Y4Al3N7 (R3m, rhombohedral) / r²SCAN / bulk modulus 194 GPa
Ir5In (P-62m, hexagonal), fixed Pt5In cell / revTPSS / density of states within about 0.2 eV of the Fermi level 0.947 states/eV per atom
In3GaAlN5 (R3m), -3% biaxial strain in the (10-10) plane / vdW-DF3-opt2 / calculated smallest direct gap 0.245 eV
BaCaLa2O5 (Immm) / PBEsol (remark: without LO-TO splitting) / highest zone-center phonon frequency 688 cm-1
WRh2Al (P4/mmm, tetragonal) / r²SCAN / formation energy -0.6 eV/atom
TiCu3Al4 (P4/mmm, tetragonal) / r²SCAN / density of states within about 0.2 eV of the Fermi level 0.436 states/eV per atom
ZrNb3N4 (Pm-3m, cubic) / PET-MAD-S 1.6 (machine-learned potential) / volume 11 Å³/atom
Ga3BNAs3 (Cm, monoclinic) / r²SCAN+SOC / density of states within about 0.2 eV of the Fermi level 0.053 states/eV per atom